First-principles data

Within LDA, ReWS2Te2 [P-6m2] is found to have a density of states within about 0.2 eV of the Fermi level of 0.394 states/eV per atom.

A sheet of GeBi2Te4 (-1% uniaxial strain along a shortest lattice vector) was studied in PBEsol, where its hole mass (harmonic mean over directions) equals 0.438 m_e.

Within LAK, ZrSrO3 [P4mm] is found to have an energy relative to the Pm-3m structure of -2.47 meV/atom.

Within MS2, Sc3YLu2O9 [P3m1] (-1.5% biaxial strain in the (0001) plane) (remark: doubtful: the cell isn't fully relaxed) is found to have a mean electron mass of 1.32 electron masses.